DFT results

IrN₂ (iridium dinitride) in P2₁/c, no. 14, -0.75% biaxial strain in the (100) plane / HSEsol / computed band gap: 1.1 eV
L21 MnCo₂Ge / HSE06 / volume: 12 Å³ per atom
NaCl-type zirconium monosulfide / MS0 (remark: doubtful) / density of states within about 0.2 eV of the Fermi level: 0.662 states/eV per atom
ScNi₄Cu in F4̄3m, no. 216 / PBEsol / formation energy: -0.3 eV per atom
Sr₂Cu₃O₅ in Immm, no. 71, +2.25% shear strain between [010] and [001] / r2SCAN / density of states within about 0.2 eV of the Fermi level: 0.386 states/eV per atom / energy relative to the unstrained cell: 1.541 meV/atom / shear stress: 1.777 GPa
ScTiPd₆ in P4/mmm, no. 123, +1% biaxial strain in the (001) plane / OFR2 (remark: doubtful) / density of states within about 0.2 eV of the Fermi level: 0.511 states/eV per atom
Hf3TiSe8 in R-3m, at 6 GPa / r²SCAN+D3(BJ) / density of states within about 0.4 eV of the Fermi level: 0.134 states/eV per atom
FrKCuAuTe₂ in P3m1, no. 156 / PET-MAD-S 1.6 (machine-learned potential) / volume: 33 Å³ per atom
ordered Cd₀.₆Hg₀.₂Zn₀.₂S in R3m, no. 160 / LDA / hole mass (harmonic mean over directions): 0.222 m_e
Sc₂InAuSe₄ in P2/m, no. 10 / LDA / volume: 22 Å³ per atom
CaSbSe₃ in R3̄, no. 148, on the lattice of CaSbS3 / rev-vdW-DF2 / computed band gap: 0.9 eV
CeLi2Au3 in P4/mmm / PBEsol+U / volume: 17 Å³ per atom